First-principles data

Within PBE, WTaCN in R3m is found to have a density of states within about 0.2 eV of the Fermi energy of 0.314 states/eV per atom and a mean carrier speed at the Fermi energy of 6.772 10⁵ m/s.